[HSE06] zinc-blende gallium arsenide in F4̄3m, #216, Ag_Ga center, charge -1, spin 1/2, about C1 symmetry, nucleus: As with 3 Ga at 2.40 to 2.44 Å and 1 Ag at 2.51 Å, 4.06 Å from the atom with the most spin (remark: sensitive to the k-mesh; the isotropic part lacks core polarization; in a test radical the isotropic part was over 25% off the all-electron value): isotropic part of the ⁷⁵As hyperfine interaction = 54.1 MHz, b(⁷⁵As) (anisotropic hf term, A∥ = a + 2b) = 34.3 MHz